Mg₃HgSe₄ in P4̄3m was studied in r2SCAN+rVV10 and r2SCAN, where its C11 equals 62.9 GPa, its C12 equals 45.4 GPa and its C44 equals 23.4 GPa.
BaAs₂ in Pc was studied in r2SCAN+rVV10 and r2SCAN, where its C46 equals 2.8 GPa.